Task: estimate the HSE06+D3(BJ) result for a freestanding sheet of MnS<sub>6</sub>V<sub>2</sub> (space group C2/m) (1 layer thick) (remark: doubtful).
Answer: largest spin moment on one atom 3.221 μB

Q: What does DFT (r2SCAN) give for Cl incorporated on the B sublattice (ClB) in B<sub>2</sub>Nb (space group P-3m1) (sublattice concentration 1/36)?
A: The density of states within about 0.4 eV of the Fermi level is 0.325 states/eV per atom.

Task: estimate the SevenNet-0+D3(BJ) (machine-learned potential) result for a freestanding sheet of INTh (space group P4/nmm) (2L).
Answer: cleavage energy 0.33 J/m2

Q: What does MS0 give for a neutral Ir monovacancy (VIr) in Ba<sub>3</sub>In<sub>4</sub>Ir<sub>4</sub> (space group I-42m) (33 atoms per supercell)?
A: The density of states within about 0.4 eV of the Fermi level is 0.644 states/eV per atom.

Q: What does HSE06+D3(BJ) give for a freestanding sheet of S<sub>3</sub>SeTaW (space group Cm) (3L)?
A: The density of states within about 0.2 eV of the Fermi level is 0.317 states/eV per atom.

Task: estimate the DFT (r2SCAN) result for Ba2IrAuGe (space group P4/nmm) (remark: doubtful: it includes the strain energy of another functional's geometry).
Answer: energy of formation -0.67 eV/atom

Task: estimate the WC result for the (0001) surface plane of 1T-Li<sub>2</sub>NiO<sub>2</sub> (14.8 Å thick film) (remark: doubtful: it includes the strain energy of another functional's geometry).
Answer: surface energy 0.38 J/m2

Task: estimate the DFT (r2SCAN) result for Zn incorporated on the Ga sublattice (ZnGa) in AuCu<sub>2</sub>GaTe<sub>4</sub> (space group I-42m) (sublattice concentration 1/4).
Answer: lattice constant a 6.044 Å, lattice constant c 11.92 Å, mean distance from the doped site to its 4 nearest neighbours 2.629 Å and change in volume per atom -0.291 %

Q: What does SevenNet-l3i5 (machine-learned potential) give for Ge substituting for Si in CaAl2Si2 (space group P63/mmc) (1 in 12)?
A: The substitution energy is -0.27 eV.

Q: What does DFT (r2SCAN) give for the (10-10) surface plane of Ga<sub>2</sub>LaNi<sub>2</sub>Sc (space group P-3m1) (14.7 Å thick film) (remark: doubtful: the cells may differ in a second way, such as a distortion that only some of them made, so their differences needn't come from the stated change)?
A: The surface energy is 1.58 J/m2.

Task: estimate the SOGGA11 result for LaNiPt<sub>4</sub> (space group P-31m).
Answer: density of states within about 0.4 eV of the Fermi level 0.785 states/eV per atom

Task: estimate the DFT-PBEsol result for AlGa<sub>2</sub>O<sub>6</sub>Sc (space group C2/c).
Answer: energy of formation -2.62 eV/atom